* RbNaZn2P2 (P-3m1): r²SCANh calculated Eg 1.83 eV
* Sn2CdS2Se (P3m1), on the lattice of Pb2CdS2Se: DFT (LDA) calculated Eg 0.00 eV
* CdAc2O4 (I4/mmm), with the lattice vectors of MgAc2O4: DFT-HSE06 (remark: doubtful) calculated Eg 0.21 eV
* Pt2AgAu5 (I4/mmm), -3% strain applied along the [110] axis: r²SCAN+rVV10 calculated Eg 0.00 eV